Compound, Symmetry, System, Functional, E_form [eV/atom], experiment
AsAu5Pd6, "P4mm, #99", -, r2SCAN, -0.12, -
rock-salt scandium nitride, "Fm-3m, #225", -, r2SCAN, -2.18, "formation enthalpy = -285 kJ/mol, or -1.48 eV/atom (298 K)"
OS2Y2, "P2_1/c, #14", -, r2SCAN, -2.96, -
Cr, Im-3m, no spin, r2SCAN+rVV10, 0.24, -